Calculations on the (111) surface of Sm2Zr2O7 in Fd-3m with r2SCAN (remark: may be polar) yield a surface energy of 1.64 J/m2.
With r2SCAN+rVV10, we obtain for HgZn2Te3(22-1) surface in Cc a surface energy of 0.46 J/m2.
Calculations on ZnBe2Te3(010) surface in Imm2 with r2SCAN+rVV10 yield a surface energy of 0.53 J/m2.
With r2SCAN, we obtain for PbLa3O6(0001) surface in R-3 a surface energy of 0.67 J/m2.